Calculated properties

Zn_Hf defect near the interface between amorphous HfO2 and the amorphous InGaZn4O7 beneath it, interface 1, depth 1.0 Å into a-HfO2, 5 oxygen neighbors by hybrid DFT (HSE06) (remark: one site in one model; this method missed its lab check) -> transition level above valence band of amorphous InGaZn4O7 (+2/0) 1.33 eV, transition level below conduction band of amorphous InGaZn4O7 (+2/0) 1.14 eV, transition level above valence band of amorphous HfO2 (+2/0) 1.07 eV, transition level below conduction band of amorphous HfO2 (+2/0) 4.49 eV
Si_Zn-H complex near the a-Al2O3/a-InGaZn4O7 interface, at a depth of 2.6 Å in amorphous InGaZn4O7 from interface 1 by HISS (remark: one site in one model; the glass itself may hold the carrier; includes a wider rearrangement of the stack; the same calculation in HSE06 missed its lab check) -> transition level above valence band of amorphous InGaZn4O7 (+3/+1) 2.81 eV